DFT results

| formula | symmetry | case | theory | remark | result |
|---|---|---|---|---|---|
| one He atom + pristine 1L-MoS₂ (1H phase, no substrate) | - | at the transition state for permeation | r2SCAN+rVV10 | - | net magnetic moment 0.00 μB; size of the largest atomic moment that opposes the main one (in its PAW sphere) 0.60 μB; size of the largest atomic moment (in its PAW sphere) 0.60 μB |
| monoclinic HfO₂ | P2₁/c | Na replacing Hf (Na_Hf), net spin moment: 1 μB for charge 0, 0 μB for charge -1, metastable defect configuration for charge -1 | HSE06 | the carrier changes its orbital on the way; one vibration describes it poorly; the host also self-traps holes; from an extrapolated curve; such barriers missed their lab check, and real ones can be far lower | hole capture barrier E_b (classical, CCD, initial charge state q = -1) 0.00 eV |
| vacant O site with NH introduced, near the interface of amorphous HfO₂ on amorphous In₂O₃ | - | 1.3 Å from interface 1 on the amorphous In₂O₃ side | HSE06 | one site in one model | integrated spin density in charge state +1 1 μB; largest atomic Hirshfeld spin population, on N, charge state +1 0.69 μB |
| amorphous InGaZnO4 of low density (4.75 g/cm³) | - | O atom (bonded to 1 In and 2 Ga at 1.85 to 2.12 Å), defect-free, quenched sample 4 | HSE06 on r2SCAN geometries | such values missed their lab check; a learned potential made the glass | ¹⁷O quadrupole coupling constant (C_Q) 5.72 MHz |
| H-terminated Si(110) (one H per surface Si atom) | - | etch step (*Si)(*SiH)2SiH + H2(g) → (*SiH)2SiH2 + *SiH (H2 breaking the Si-Si back bond), 1.25 nm² surface cell | HSE06-D3(BJ)//r2SCAN+rVV10 | its k-points omit Γ, so the gap may be too wide | calculated E_gap (thin slab, incl. surface states, before reaction) 2.51 eV; E_HOMO (slab, before reaction, vs. vacuum) -5.54 eV; lowest unoccupied level of the slab relative to the vacuum level before reaction -3.03 eV; calculated thin-slab bandgap (transition state, surface states included) 2.18 eV; calculated bandgap of the thin slab with surface states in the adsorbed-product configuration 2.55 eV |
| amorphous Al₂O₃ with a surface OH density of 7.2 nm⁻² | - | reacted SiHCl3 (split into Cl2H2OSi (with OH from the slab, with no bond to the surface) and Cl (on Al)), coverage 0.90 × 10¹⁴ cm⁻² | r2SCAN on r2SCAN+rVV10 geometries | one small patch, and a learned potential made the glass; the surface is metastable, as it has a lower form; other products may be lower | vacuum level (VL) shift due to the adsorbate, referenced to the adsorbate-free surface 0.45 eV |
| clean (0001) facet of Ru | - | reaction Ru(tmm)(CO)3 → Ru(tmm)(CO)2* + CO* (Ru(tmm)(CO)3 = tricarbonyl(trimethylenemethane)ruthenium) at a full inhibitor layer of acetylacetone (enol) (bound by Hacac → C5H7O2* + ½ H2; 2.5 per nm²), surface cell area 1.57 nm², p = 10 Pa | transition-state theory on rev-vdW-DF2//r2SCAN+rVV10 | not checked against measurements; from a constrained structure, not a true saddle; the inhibitors move aside, over an unknown barrier; the top may be a constrained point on the way into the layer; with estimated vibrations | log10(net TOF / s⁻¹) at 150 °C, without competing reactions -7.2; log10(net TOF / s⁻¹) at 250 °C, without competing reactions -6.0; log10(net TOF / s⁻¹) at 350 °C, without competing reactions -5.2 |
| α-quartz SiO2 | P3221 | Be on Si's site, charge -2, atom: Si with 4 O at 1.56 to 1.65 Å, 3.0 Å from the defect | r2SCAN | - | ground-state Bader charge of Si 3.20 e; shift in the QTAIM atomic charge of Si from its value in the defect-free crystal -0.03 e |